{"compound": "CuGe₂O₆H", "space_group": "Pmn2₁", "method": "r²SCAN+rVV10", "ρ_calc [g/cm^3]": 5.89, "energy above the lowest-energy combination of other phases [meV atom⁻¹]": 52, "cohesive energy E_c [eV atom⁻¹]": 4.59}
{"compound": "NbK₂ClF₆", "space_group": "Fmm2", "method": "PET-MAD, harmonic (on a structure that the potential relaxed and DFT didn't)", "frequency of the softest zone-centre optic mode with a machine-learning interatomic potential (negative when imaginary) [cm^-1]": 59, "highest Γ-point phonon frequency without LO-TO splitting (machine-learning potential) [cm^-1]": 610, "minimum phonon frequency over cell-doubling q-points with a machine-learned interatomic potential (negative values denote imaginary frequencies) [cm^-1]": 31, "imaginary soft-mode frequency from an ML potential (most negative value, 0 if none) [cm^-1]": 0, "maximum phonon frequency (machine-learning potential) [cm^-1]": 626, "average phonon frequency from a machine-learning interatomic potential [cm^-1]": 251}
{"compound": "Li10Hg2S7", "space_group": "Fmm2", "method": "DFT-HSE06", "theoretical band gap [eV]": 3.77}
{"compound": "Mn₃Ba₂As₃F", "space_group": "P4/nmm", "method": "r²SCAN+rVV10", "cell volume per atom [Å3/atom]": 22.3}
{"compound": "KBi(SO4)2", "space_group": "R32", "method": "DFT-HSE06", "theoretical band gap [eV]": 5.92}
{"compound": "Al₉Cu₆Mn₂Ce₂", "space_group": "R-3m", "method": "DFT-r2SCAN", "largest site-resolved magnetic moment [μ_B]": 3.53, "spontaneous magnetization [T]": 0.00, "magnitude of the spin polarization at the Fermi level [%]": 0.0}
{"compound": "Rb5K5Cd3O8", "space_group": "Cm", "method": "DFT-r2SCAN", "ρ_calc [g/cm^3]": 4.15, "energy above the lowest-energy combination of other phases [meV atom⁻¹]": 45, "cohesive energy E_c [eV atom⁻¹]": 2.82}
{"compound": "ZnLi₂O₂", "space_group": "F-43m", "method": "DFT-r2SCAN", "cell volume per atom [Å3/atom]": 9.9}
{"compound": "MnCdI₄", "space_group": "C2/m", "method": "r²SCAN+rVV10", "ρ_calc [g/cm^3]": 5.38, "energy above the lowest-energy combination of other phases [meV atom⁻¹]": 4, "cohesive energy E_c [eV atom⁻¹]": 2.52}
{"compound": "Sc₂MnSe₄", "space_group": "Fd-3m", "method": "r²SCAN+rVV10", "ρ_calc [g/cm^3]": 4.51, "energy above the lowest-energy combination of other phases [meV atom⁻¹]": 4, "cohesive energy E_c [eV atom⁻¹]": 4.92}
{"compound": "CsCuF4", "space_group": "I4/mcm", "method": "DFT-r2SCAN", "largest site-resolved magnetic moment [μ_B]": 1.07, "spontaneous magnetization [T]": 0.00, "energy change from FM to the most stable non-FM ordering [meV per magnetic atom]": -273}
{"compound": "Ni₅YSi₃", "space_group": "Cmcm", "method": "DFT-r2SCAN", "cell volume per atom [Å3/atom]": 13.4}